DFT results

Crystal; Space group; Case; Theory; Remark; Result
monoclinic GaNbO4; C2/m; +4.5% (001) biaxial strain, out-of-plane dimension fixed; r²SCAN; -; "E_strained − E_unstrained 59.98 meV/atom; average in-plane normal stress (+ tensile, − compressive) 15.04 GPa"
monoclinic NbAs2; C2/m; biaxial ε∥ = -3%, (100) plane; SOGGA; -; "E_strained − E_unstrained 28.44 meV/atom; average in-plane normal stress (+ tensile, − compressive) -8.905 GPa"
AuPTe; Cm; +2.4% uniaxial strain along [010]; PET-OMat-S (machine-learned potential); doubtful: it relaxed to a cell whose proportions differ from the given one's by over 8%; "E_strained − E_unstrained 4.907 meV/atom; uniaxial stress (tension positive) 2.590 GPa"
rhombohedral Ta3WB3; R3m; uniaxial [0001] strain of +1.5%; MACE-MPA-0 (machine-learned potential); -; "E_strained − E_unstrained 1.220 meV/atom; uniaxial stress (tension positive) 2.077 GPa"